Relaxed structures from a DFT study of these cases:
- Mo(CO)6 adsorbed on a full inhibitor layer of methanesulfonic acid (bound by MeSO3H → CH3SO3* + ½ H2; 5.6 per nm²) on bare TiN(100)
- the reaction [CH3O3S]* + Mo(CO)6 → [CH3O3S]Mo(CO)5* + CO at a full inhibitor layer of methanesulfonic acid (bound by MeSO3H → CH3SO3* + ½ H2; 5.6 per nm²) on bare TiN(100)
- the reaction Mo(CO)6 → Mo(CO)5* + CO* at a full inhibitor layer of methanesulfonic acid (bound by MeSO3H → CH3SO3* + ½ H2; 5.6 per nm²) on bare TiN(100)
- Mo(CO)6 adsorbed on a full inhibitor layer of methanesulfonic acid (bound by MeSO3H → CH3SO3* + ½ H2; 5.6 per nm²), less one molecule per cell, on bare TiN(100)
- the reaction [CH3O3S]* + Mo(CO)6 → [CH3O3S]Mo(CO)5* + CO at a full inhibitor layer of methanesulfonic acid (bound by MeSO3H → CH3SO3* + ½ H2; 5.6 per nm²), less one molecule per cell, on bare TiN(100)
- the reaction Mo(CO)6 → Mo(CO)5* + CO* at a full inhibitor layer of methanesulfonic acid (bound by MeSO3H → CH3SO3* + ½ H2; 5.6 per nm²), less one molecule per cell, on bare TiN(100)

They can include metastable forms and reference structures, such as a clean host or a free molecule. Learned potentials proposed many of the starting structures, and made any amorphous part.

A slab (C15H30MoN80O35S10Ti80), relaxed in r2SCAN+rVV10 with the first 80 atoms held:
251
Lattice="13.3585 0 0 0 13.3585 0 0 0 30" pbc="T T F"
N 0 0 6
N 6.679 0 6
Ti 4.676 0.668 6
Ti 11.355 0.668 6
N 2.672 1.336 6
N 9.351 1.336 6
Ti 0.668 2.004 6
Ti 7.347 2.004 6
N 5.343 2.672 6
N 12.023 2.672 6
Ti 3.34 3.34 6
Ti 10.019 3.34 6
N 1.336 4.008 6
N 8.015 4.008 6
Ti 6.011 4.676 6
Ti 12.691 4.676 6
N 4.008 5.343 6
N 10.687 5.343 6
Ti 2.004 6.011 6
Ti 8.683 6.011 6
N 0 6.679 6
N 6.679 6.679 6
Ti 4.676 7.347 6
Ti 11.355 7.347 6
N 2.672 8.015 6
N 9.351 8.015 6
Ti 0.668 8.683 6
Ti 7.347 8.683 6
N 5.343 9.351 6
N 12.023 9.351 6
Ti 3.34 10.019 6
Ti 10.019 10.019 6
N 1.336 10.687 6
N 8.015 10.687 6
Ti 6.011 11.355 6
Ti 12.691 11.355 6
N 4.008 12.023 6
N 10.687 12.023 6
Ti 2.004 12.691 6
Ti 8.683 12.691 6
Ti 0 0 8.112
Ti 6.679 0 8.112
N 4.676 0.668 8.112
N 11.355 0.668 8.112
Ti 2.672 1.336 8.112
Ti 9.351 1.336 8.112
N 0.668 2.004 8.112
N 7.347 2.004 8.112
Ti 5.343 2.672 8.112
Ti 12.023 2.672 8.112
N 3.34 3.34 8.112
N 10.019 3.34 8.112
Ti 1.336 4.008 8.112
Ti 8.015 4.008 8.112
N 6.011 4.676 8.112
N 12.691 4.676 8.112
Ti 4.008 5.343 8.112
Ti 10.687 5.343 8.112
N 2.004 6.011 8.112
N 8.683 6.011 8.112
Ti 0 6.679 8.112
Ti 6.679 6.679 8.112
N 4.676 7.347 8.112
N 11.355 7.347 8.112
Ti 2.672 8.015 8.112
Ti 9.351 8.015 8.112
N 0.668 8.683 8.112
N 7.347 8.683 8.112
Ti 5.343 9.351 8.112
Ti 12.023 9.351 8.112
N 3.34 10.019 8.112
N 10.019 10.019 8.112
Ti 1.336 10.687 8.112
Ti 8.015 10.687 8.112
N 6.011 11.355 8.112
N 12.691 11.355 8.112
Ti 4.008 12.023 8.112
Ti 10.687 12.023 8.112
N 2.004 12.691 8.112
N 8.683 12.691 8.112
Ti 4.677 0.665 10.221
Ti 11.354 0.67 10.231
Ti 0.669 1.999 10.227
Ti 7.348 2.007 10.224
Ti 3.338 3.343 10.225
Ti 10.021 3.335 10.223
Ti 6.013 4.673 10.222
Ti 12.688 4.678 10.225
Ti 2.005 6.01 10.222
Ti 8.681 6.014 10.225
Ti 4.673 7.35 10.225
Ti 11.356 7.345 10.223
Ti 0.665 8.688 10.228
Ti 7.349 8.679 10.222
Ti 3.34 10.016 10.223
Ti 10.018 10.023 10.23
Ti 6.01 11.357 10.224
Ti 12.691 11.354 10.234
Ti 2 12.694 10.23
Ti 8.688 12.687 10.227
N 6.682 0.001 10.253
N 13.356 -0.001 10.263
N 2.673 1.337 10.257
N 9.35 1.334 10.257
N 5.343 2.671 10.255
N 12.025 2.672 10.257
N 1.334 4.007 10.254
N 8.017 4.008 10.256
N 4.009 5.344 10.256
N 10.685 5.342 10.256
N 0.001 6.681 10.257
N 6.677 6.678 10.256
N 2.669 8.015 10.257
N 9.352 8.016 10.255
N 5.344 9.351 10.255
N 12.021 9.352 10.258
N 1.336 10.689 10.258
N 8.014 10.686 10.257
N 4.006 12.022 10.255
N 10.689 12.024 10.263
N 4.686 0.651 12.281
N 11.346 0.687 12.3
N 0.679 1.988 12.293
N 7.34 2.024 12.289
N 10.028 3.321 12.288
N 3.332 3.359 12.291
N 6.021 4.658 12.285
N 12.679 4.694 12.29
N 2.013 5.995 12.285
N 8.673 6.029 12.291
N 11.362 7.327 12.284
N 4.665 7.365 12.291
N 0.658 8.702 12.294
N 7.354 8.663 12.283
N 3.35 10.001 12.283
N 10.008 10.037 12.299
N 12.697 11.342 12.315
N 6.002 11.372 12.29
N 1.996 12.711 12.298
N 8.69 12.672 12.292
Ti 6.681 0.001 12.361
Ti 13.351 0 12.371
Ti 2.676 1.337 12.368
Ti 9.349 1.334 12.368
Ti 5.345 2.672 12.364
Ti 12.025 2.672 12.369
Ti 1.335 4.008 12.361
Ti 8.018 4.008 12.366
Ti 4.01 5.344 12.368
Ti 10.686 5.342 12.367
Ti 0.001 6.68 12.369
Ti 6.676 6.677 12.368
Ti 2.668 8.013 12.369
Ti 9.349 8.013 12.363
Ti 5.342 9.35 12.365
Ti 12.017 9.349 12.367
Ti 1.341 10.691 12.366
Ti 8.012 10.684 12.367
Ti 4.011 12.023 12.363
Ti 10.691 12.028 12.371
O 6.907 0.136 14.369
O 9.115 1.188 14.392
O 2.949 1.448 14.382
O 5.125 2.538 14.384
O 12.283 2.773 14.392
O 1.09 3.909 14.369
O 8.266 4.117 14.385
O 10.447 5.208 14.386
O 4.26 5.455 14.386
O 6.437 6.547 14.386
O 0.249 6.787 14.389
O 2.429 7.878 14.388
O 9.585 8.105 14.384
O 11.766 9.185 14.38
O 5.585 9.449 14.384
O 7.762 10.535 14.381
O 1.62 10.796 14.379
O 3.794 11.89 14.384
O 13.082 13.284 14.45
O 10.912 12.199 14.45
S 7.952 0.765 15.233
S 3.97 2.126 15.238
S 13.319 3.45 15.233
S 9.29 4.795 15.237
S 5.285 6.126 15.241
S 1.277 7.457 15.242
S 10.61 8.779 15.235
S 6.609 10.122 15.238
S 2.639 11.478 15.234
S 12.005 12.725 15.303
H 13.044 10.643 15.525
H 1.099 1.447 15.697
H 8.875 12.013 15.701
H 4.977 0.079 15.82
H 10.312 2.754 15.812
H 6.314 4.08 15.799
H 2.306 5.415 15.803
H 11.636 6.741 15.818
H 7.638 8.083 15.811
H 3.649 9.433 15.82
O 7.443 1.828 16.049
O 3.428 3.207 16.009
O 12.774 4.494 16.049
O 8.75 5.871 16.017
O 4.747 7.197 16.028
O 0.74 8.533 16.026
O 10.074 9.864 16.005
O 6.072 11.201 16.015
O 2.094 12.56 16.003
C 12.671 11.395 16.21
O 11.521 0.335 16.289
C 0.623 2.227 16.283
C 8.533 12.862 16.285
C 4.564 0.925 16.362
C 9.891 3.595 16.358
C 5.895 4.918 16.351
C 1.88 6.249 16.354
C 11.217 7.585 16.36
C 7.216 8.922 16.357
C 3.224 10.275 16.361
H 13.143 1.824 16.841
H 11.863 10.993 16.814
H 0.121 11.8 16.811
H 9.354 13.294 16.846
H 1.335 2.727 16.935
H 6.657 5.412 16.947
H 1.028 5.93 16.949
H 11.982 8.087 16.949
H 2.36 9.965 16.944
H 7.704 12.59 16.934
H 3.709 0.624 16.963
H 5.328 1.417 16.959
H 9.036 3.286 16.954
H 10.65 4.094 16.955
H 5.046 4.603 16.953
H 2.637 6.745 16.957
H 10.371 7.279 16.97
H 6.364 8.609 16.956
H 7.974 9.422 16.955
H 3.974 10.767 16.974
Mo 11.438 0.5 18.732
C 9.531 1.212 18.87
C 12.031 2.447 18.871
C 10.715 11.945 18.89
C 0.037 13.268 18.899
O 8.491 1.639 19.093
O 12.324 3.532 19.094
O 10.273 10.91 19.098
O 1.127 12.988 19.112
C 11.42 0.533 20.674
O 11.412 0.543 21.827

A slab (C15H27MoN80O33S9Ti80), relaxed in r2SCAN+rVV10 with the first 80 atoms held:
245
Lattice="13.3585 0 0 0 13.3585 0 0 0 30" pbc="T T F"
N 0 0 6
N 6.679 0 6
Ti 4.676 0.668 6
Ti 11.355 0.668 6
N 2.672 1.336 6
N 9.351 1.336 6
Ti 0.668 2.004 6
Ti 7.347 2.004 6
N 5.343 2.672 6
N 12.023 2.672 6
Ti 3.34 3.34 6
Ti 10.019 3.34 6
N 1.336 4.008 6
N 8.015 4.008 6
Ti 6.011 4.676 6
Ti 12.691 4.676 6
N 4.008 5.343 6
N 10.687 5.343 6
Ti 2.004 6.011 6
Ti 8.683 6.011 6
N 0 6.679 6
N 6.679 6.679 6
Ti 4.676 7.347 6
Ti 11.355 7.347 6
N 2.672 8.015 6
N 9.351 8.015 6
Ti 0.668 8.683 6
Ti 7.347 8.683 6
N 5.343 9.351 6
N 12.023 9.351 6
Ti 3.34 10.019 6
Ti 10.019 10.019 6
N 1.336 10.687 6
N 8.015 10.687 6
Ti 6.011 11.355 6
Ti 12.691 11.355 6
N 4.008 12.023 6
N 10.687 12.023 6
Ti 2.004 12.691 6
Ti 8.683 12.691 6
Ti 0 0 8.112
Ti 6.679 0 8.112
N 4.676 0.668 8.112
N 11.355 0.668 8.112
Ti 2.672 1.336 8.112
Ti 9.351 1.336 8.112
N 0.668 2.004 8.112
N 7.347 2.004 8.112
Ti 5.343 2.672 8.112
Ti 12.023 2.672 8.112
N 3.34 3.34 8.112
N 10.019 3.34 8.112
Ti 1.336 4.008 8.112
Ti 8.015 4.008 8.112
N 6.011 4.676 8.112
N 12.691 4.676 8.112
Ti 4.008 5.343 8.112
Ti 10.687 5.343 8.112
N 2.004 6.011 8.112
N 8.683 6.011 8.112
Ti 0 6.679 8.112
Ti 6.679 6.679 8.112
N 4.676 7.347 8.112
N 11.355 7.347 8.112
Ti 2.672 8.015 8.112
Ti 9.351 8.015 8.112
N 0.668 8.683 8.112
N 7.347 8.683 8.112
Ti 5.343 9.351 8.112
Ti 12.023 9.351 8.112
N 3.34 10.019 8.112
N 10.019 10.019 8.112
Ti 1.336 10.687 8.112
Ti 8.015 10.687 8.112
N 6.011 11.355 8.112
N 12.691 11.355 8.112
Ti 4.008 12.023 8.112
Ti 10.687 12.023 8.112
N 2.004 12.691 8.112
N 8.683 12.691 8.112
Ti 4.677 0.664 10.228
Ti 11.348 0.666 10.232
Ti 0.668 1.997 10.229
Ti 7.347 2.011 10.233
Ti 3.338 3.343 10.23
Ti 10.024 3.34 10.227
Ti 6.011 4.673 10.228
Ti 12.691 4.675 10.223
Ti 2 6.007 10.228
Ti 8.673 5.997 10.219
Ti 4.668 7.349 10.231
Ti 11.367 7.322 10.214
N 9.351 8.016 10.236
Ti 0.686 8.682 10.219
Ti 7.33 8.684 10.219
N 12.022 9.351 10.236
Ti 3.346 10.018 10.229
Ti 10.006 10.045 10.223
Ti 6.017 11.36 10.234
Ti 12.701 11.369 10.218
Ti 2.005 12.694 10.23
Ti 8.683 12.69 10.226
N -0.001 0.003 10.258
N 6.681 0.003 10.262
N 2.674 1.337 10.26
N 9.35 1.337 10.26
N 5.342 2.671 10.261
N 12.024 2.669 10.26
N 1.334 4.004 10.26
N 8.016 4.005 10.26
N 4.007 5.344 10.261
N 10.685 5.34 10.251
N 0.004 6.679 10.251
N 6.674 6.679 10.255
N 2.674 8.013 10.26
N 5.341 9.354 10.259
N 1.34 10.688 10.255
N 8.011 10.687 10.254
N 4.009 12.022 10.262
N 10.688 12.026 10.254
Ti 9.358 8.018 12.219
Ti 12.016 9.346 12.218
N 4.685 0.651 12.293
N 11.344 0.681 12.303
N 0.675 1.983 12.293
N 7.34 2.027 12.302
N 10.028 3.326 12.293
N 3.328 3.359 12.296
N 6.02 4.662 12.295
N 12.68 4.692 12.286
N 2.008 5.995 12.294
N 8.677 6.04 12.29
N 4.663 7.368 12.299
N 11.349 7.358 12.332
N 0.649 8.703 12.291
N 7.364 8.664 12.291
N 3.348 10.001 12.296
N 12.697 11.328 12.29
N 6.008 11.373 12.307
N 1.995 12.707 12.298
N 8.693 12.673 12.289
Ti 6.686 0 12.373
Ti 2.671 1.335 12.372
Ti 9.352 1.336 12.371
Ti 5.344 2.673 12.371
Ti 12.022 2.671 12.374
Ti 1.331 4.007 12.374
Ti 8.026 4.02 12.373
Ti 4.006 5.348 12.373
Ti 10.694 5.355 12.357
Ti 6.674 6.68 12.364
Ti 13.346 6.682 12.358
Ti 2.659 8.015 12.374
Ti 5.353 9.353 12.367
N 10.026 10.004 12.351
Ti 1.34 10.688 12.362
Ti 8.025 10.679 12.361
Ti 4.008 12.02 12.374
Ti 10.685 12.01 12.36
Ti 13.348 13.349 12.366
O 6.94 0.13 14.404
O 9.125 1.218 14.403
O 2.919 1.452 14.396
O 5.097 2.547 14.393
O 12.262 2.775 14.397
O 1.086 3.87 14.394
O 8.299 4.203 14.403
O 10.511 5.244 14.375
O 4.246 5.473 14.404
O 6.426 6.567 14.389
O 0.189 6.758 14.376
O 2.354 7.896 14.404
O 5.643 9.464 14.405
O 7.835 10.554 14.407
O 1.583 10.798 14.387
O 3.765 11.886 14.407
O 10.901 12.083 14.404
O 13.09 13.18 14.405
S 7.959 0.823 15.248
S 3.948 2.122 15.248
S 13.295 3.442 15.248
S 9.336 4.896 15.221
S 5.282 6.138 15.249
S 1.179 7.477 15.225
S 6.683 10.107 15.251
S 2.613 11.45 15.25
S 11.952 12.731 15.25
O 10.85 8.372 15.432
H 7.793 8.065 15.681
H 12.92 10.616 15.67
H 4.978 0.073 15.787
H 0.96 1.385 15.78
H 6.321 4.09 15.771
H 3.644 9.393 15.759
H 8.962 12.15 15.84
H 10.267 2.844 15.871
H 2.26 5.492 15.851
O 8.838 6.043 15.933
O 0.567 8.56 15.948
O 7.423 1.913 16.012
O 3.416 3.19 16.045
O 12.765 4.506 16.047
O 11.439 0.405 16.103
O 4.753 7.205 16.052
O 6.16 11.139 16.099
O 2.072 12.503 16.063
C 4.558 0.904 16.347
C 0.543 2.217 16.341
C 5.917 4.925 16.338
C 7.369 8.866 16.281
C 3.219 10.213 16.33
C 12.531 11.433 16.273
C 9.876 3.714 16.395
C 1.806 6.325 16.384
C 8.543 12.989 16.389
C 10.921 8.229 16.561
H 3.708 0.58 16.942
H 13.05 1.896 16.935
H 1.305 2.701 16.947
H 6.694 5.419 16.918
H 6.572 8.481 16.913
H 8.135 9.364 16.873
H 2.367 9.882 16.921
H 3.978 10.69 16.945
H 11.672 11.116 16.862
H 13.316 11.836 16.908
H 9.302 0.12 16.992
H 5.319 1.393 16.95
H 9.002 3.447 16.985
H 10.653 4.188 16.988
H 5.086 4.605 16.962
H 0.964 5.988 16.982
H 2.551 6.857 16.971
H 7.685 12.678 16.978
Mo 10.964 8.14 18.636
C 11.895 6.3 18.708
C 9.133 7.205 18.692
C 12.805 9.054 18.692
C 10.048 9.961 18.705
O 8.117 6.697 18.795
O 0.46 9.568 18.795
O 9.534 10.983 18.764
O 12.407 5.291 18.855
C 10.964 8.14 20.678
O 10.956 8.156 21.821

A slab (C15H27MoN80O33S9Ti80), relaxed in r2SCAN+rVV10 with the first 80 atoms held:
245
Lattice="13.3585 0 0 0 13.3585 0 0 0 30" pbc="T T F"
N 0 0 6
N 6.679 0 6
Ti 4.676 0.668 6
Ti 11.355 0.668 6
N 2.672 1.336 6
N 9.351 1.336 6
Ti 0.668 2.004 6
Ti 7.347 2.004 6
N 5.343 2.672 6
N 12.023 2.672 6
Ti 3.34 3.34 6
Ti 10.019 3.34 6
N 1.336 4.008 6
N 8.015 4.008 6
Ti 6.011 4.676 6
Ti 12.691 4.676 6
N 4.008 5.343 6
N 10.687 5.343 6
Ti 2.004 6.011 6
Ti 8.683 6.011 6
N 0 6.679 6
N 6.679 6.679 6
Ti 4.676 7.347 6
Ti 11.355 7.347 6
N 2.672 8.015 6
N 9.351 8.015 6
Ti 0.668 8.683 6
Ti 7.347 8.683 6
N 5.343 9.351 6
N 12.023 9.351 6
Ti 3.34 10.019 6
Ti 10.019 10.019 6
N 1.336 10.687 6
N 8.015 10.687 6
Ti 6.011 11.355 6
Ti 12.691 11.355 6
N 4.008 12.023 6
N 10.687 12.023 6
Ti 2.004 12.691 6
Ti 8.683 12.691 6
Ti 0 0 8.112
Ti 6.679 0 8.112
N 4.676 0.668 8.112
N 11.355 0.668 8.112
Ti 2.672 1.336 8.112
Ti 9.351 1.336 8.112
N 0.668 2.004 8.112
N 7.347 2.004 8.112
Ti 5.343 2.672 8.112
Ti 12.023 2.672 8.112
N 3.34 3.34 8.112
N 10.019 3.34 8.112
Ti 1.336 4.008 8.112
Ti 8.015 4.008 8.112
N 6.011 4.676 8.112
N 12.691 4.676 8.112
Ti 4.008 5.343 8.112
Ti 10.687 5.343 8.112
N 2.004 6.011 8.112
N 8.683 6.011 8.112
Ti 0 6.679 8.112
Ti 6.679 6.679 8.112
N 4.676 7.347 8.112
N 11.355 7.347 8.112
Ti 2.672 8.015 8.112
Ti 9.351 8.015 8.112
N 0.668 8.683 8.112
N 7.347 8.683 8.112
Ti 5.343 9.351 8.112
Ti 12.023 9.351 8.112
N 3.34 10.019 8.112
N 10.019 10.019 8.112
Ti 1.336 10.687 8.112
Ti 8.015 10.687 8.112
N 6.011 11.355 8.112
N 12.691 11.355 8.112
Ti 4.008 12.023 8.112
Ti 10.687 12.023 8.112
N 2.004 12.691 8.112
N 8.683 12.691 8.112
Ti 4.677 0.665 10.228
Ti 11.348 0.672 10.226
Ti 0.669 1.996 10.226
Ti 7.346 2.008 10.23
Ti 3.338 3.344 10.231
Ti 10.02 3.342 10.225
Ti 6.014 4.673 10.228
Ti 12.692 4.677 10.224
Ti 2.005 6.008 10.234
Ti 8.681 6.017 10.232
Ti 11.346 7.329 10.233
Ti 4.667 7.353 10.235
N 9.35 8.015 10.213
Ti 0.688 8.679 10.218
Ti 7.35 8.677 10.232
N 12.022 9.351 10.232
Ti 3.342 10.017 10.23
Ti 9.996 10.023 10.237
Ti 6.015 11.356 10.234
Ti 12.7 11.37 10.213
N 10.687 12.023 10.249
Ti 2.006 12.692 10.228
Ti 8.683 12.689 10.224
N -0.001 0.003 10.255
N 6.68 0.001 10.262
N 2.674 1.337 10.26
N 9.348 1.337 10.259
N 5.342 2.672 10.26
N 12.023 2.672 10.258
N 1.334 4.005 10.26
N 8.016 4.009 10.261
N 4.009 5.345 10.262
N 10.685 5.34 10.255
N 0.001 6.679 10.252
N 6.676 6.68 10.259
N 2.674 8.013 10.265
N 5.344 9.352 10.262
N 1.339 10.688 10.253
N 8.01 10.686 10.258
N 4.009 12.021 10.261
Ti 12.032 9.357 12.208
N 4.685 0.65 12.291
N 11.343 0.682 12.294
N 0.674 1.98 12.285
N 7.339 2.026 12.298
N 10.028 3.324 12.292
N 3.329 3.358 12.295
N 6.022 4.66 12.293
N 12.681 4.691 12.289
N 2.007 5.997 12.315
N 8.674 6.026 12.292
N 4.663 7.368 12.304
N 11.373 7.35 12.326
Ti 9.366 8.019 12.294
N 0.651 8.704 12.292
N 7.352 8.669 12.292
N 3.346 10.001 12.298
N 10.033 10.031 12.335
N 12.698 11.33 12.285
N 6.007 11.373 12.31
N 1.993 12.706 12.298
N 8.692 12.674 12.287
Ti 6.684 -0.001 12.375
Ti 2.671 1.333 12.371
Ti 9.35 1.338 12.37
Ti 5.345 2.672 12.372
Ti 12.02 2.666 12.369
Ti 1.329 4.005 12.371
Ti 8.026 4.022 12.382
Ti 4.009 5.35 12.372
Ti 10.693 5.344 12.367
Ti 6.678 6.68 12.367
Ti 13.344 6.684 12.358
Ti 2.649 8.016 12.376
Ti 5.354 9.35 12.375
Ti 1.342 10.69 12.363
Ti 8.017 10.682 12.369
Ti 4.006 12.017 12.374
Ti 10.681 12.01 12.352
Ti 13.348 13.348 12.361
O 6.94 0.129 14.398
O 9.122 1.218 14.398
O 2.921 1.445 14.393
O 5.099 2.539 14.39
O 12.252 2.745 14.386
O 1.077 3.829 14.38
O 8.3 4.186 14.406
O 10.502 5.241 14.383
O 4.275 5.465 14.395
O 6.449 6.564 14.39
O 0.136 6.818 14.419
C 9.893 8.252 14.44
O 5.638 9.463 14.41
O 7.839 10.527 14.421
O 1.573 10.777 14.397
O 3.748 11.888 14.401
O 10.892 12.087 14.387
O 13.085 13.18 14.391
O 2.298 7.944 14.458
S 7.957 0.822 15.245
S 3.948 2.118 15.245
S 13.284 3.41 15.239
S 9.33 4.885 15.236
S 5.3 6.141 15.245
S 11.937 12.747 15.234
S 1.202 7.38 15.282
S 6.664 10.125 15.262
S 2.604 11.444 15.252
O 10.451 8.537 15.382
H 2.294 5.338 15.564
H 12.873 10.628 15.694
H 4.975 0.072 15.796
H 0.947 1.356 15.788
H 6.325 4.095 15.795
H 7.637 8.045 15.815
H 3.693 9.416 15.755
H 8.959 12.148 15.841
H 10.286 2.845 15.884
O 8.821 6.026 15.947
O 7.417 1.911 16.007
O 3.413 3.192 16.031
O 12.756 4.484 16.025
O 4.76 7.216 16.029
O 11.42 0.435 16.064
O 6.134 11.199 16.05
O 2.056 12.495 16.061
C 1.909 6.101 16.232
O 0.642 8.359 16.214
C 0.535 2.196 16.341
C 3.233 10.216 16.327
C 12.505 11.468 16.28
C 4.551 0.904 16.352
C 9.878 3.708 16.408
C 5.919 4.936 16.352
C 7.293 8.916 16.366
C 8.543 12.99 16.387
H 2.722 6.556 16.792
H 3.696 0.581 16.943
H 13.048 1.886 16.949
H 1.304 2.686 16.935
H 6.692 5.43 16.936
H 1.131 5.697 16.873
H 8.108 9.385 16.916
H 2.385 9.846 16.9
H 11.649 11.185 16.888
H 13.302 11.884 16.89
H 9.303 0.125 16.987
H 5.307 1.394 16.96
H 9.001 3.427 16.988
H 10.634 4.196 17.016
H 5.079 4.625 16.969
H 6.479 8.639 17.032
H 3.961 10.711 16.966
H 7.684 12.685 16.978
C 11.506 8.991 18.25
O 10.422 9.374 18.254
Mo 0.045 8.304 18.518
C 12.608 6.413 18.553
O 12.103 5.406 18.762
C 0.711 10.201 18.844
C 1.895 7.614 19.065
O 1.048 11.248 19.174
O 2.897 7.244 19.479
C 12.975 8.312 20.416
O 12.727 8.317 21.542
